Simulation summary

Q: What does r2SCAN give for GaMg2CsSe4 in I-42m, No. 121?
A: The electron effective mass is 0.21 mₑ.

Q: What does PBEsol give for TaTi2YO8 in I-4m2, No. 119?
A: The electron effective mass is 1.04 mₑ.

Q: What does PBEsol+SOC give for TaRuAs in F-43m?
A: The electron effective mass is 0.24 mₑ.

Q: What does PBEsol give for KIBr2 in P6_3/mmc, No. 194?
A: The electron effective mass is 0.70 mₑ.

Task: estimate the LDA result for GaInCu2O4 in C2/m, No. 12.
Answer: electron effective mass 0.45 mₑ

Q: What does LDA give for SnCa2Te3 in P-3m1, No. 164?
A: The electron effective mass is 0.42 mₑ.

Task: estimate the PBEsol result for Mg5Se2Te3 in I-4m2.
Answer: electron effective mass 0.18 mₑ

Task: estimate the PBEsol result for Mg2SnRb2Te4 in C2/m, No. 12.
Answer: electron effective mass 0.43 mₑ

Task: estimate the rVV10 result for MgV2Cl6 in C2/m (remark: not the ground state; doubtful).
Answer: electron effective mass 1.37 mₑ

Task: estimate the r2SCAN result for Li3SO4F in P-43m, No. 215.
Answer: electron effective mass 0.68 mₑ

Q: What does LAK give for Pb3SnTe4 in C2/m (remark: doubtful)?
A: The electron effective mass is 0.16 mₑ.

Task: estimate the HSE06 result for Ba2AgCuSb2 in P-6m2.
Answer: electron effective mass 0.27 mₑ

Q: What does rMGGAC give for AlGa2N2P in Imm2, No. 44?
A: The electron effective mass is 0.35 mₑ.

Q: What does TM give for AlGa3P2N2 in Pm, No. 6?
A: The electron effective mass is 0.20 mₑ.

Task: estimate the optB88-vdW result for Sr4TeSe3 in R-3m, No. 166.
Answer: electron effective mass 0.36 mₑ

Task: estimate the PBEsol result for NaKAsH in P3m1, No. 156.
Answer: electron effective mass 0.20 mₑ

Task: estimate the r2SCAN result for HgCd3SeS2Te in Cm, No. 8.
Answer: electron effective mass 0.08 mₑ

Q: What does PBEsol give for Ta2Zn3O8 in Cmce, No. 64?
A: The electron effective mass is 0.46 mₑ.

Q: What does HISS give for LiIBr2 in P6_3/mmc, No. 194?
A: The electron effective mass is 0.36 mₑ.

Task: estimate the r2SCAN result for SnHf2SiO8 in Cmm2, No. 35.
Answer: electron effective mass 0.61 mₑ

Q: What does PBEsol give for CdSc2O4 in Fd-3m?
A: The electron effective mass is 0.36 mₑ.

Q: What does HSE06 give for BaLiOH in P4/nmm, No. 129?
A: The electron effective mass is 0.47 mₑ.

Task: estimate the AK13 result for Cu2Rb3I5 in Immm, No. 71.
Answer: electron effective mass 0.55 mₑ

Q: What does OFR2 give for ZnCd3S2Te2 in Pmm2, No. 25?
A: The electron effective mass is 0.10 mₑ.